| compound | symmetry | system | method | remark | surface energy [J/m2] |
|---|---|---|---|---|---|
| TiNbSb | P4/nmm | (100) surface, 8.8 Å film | DFT (LDA) | doubtful: it includes the strain energy of another functional's geometry | 2.05 |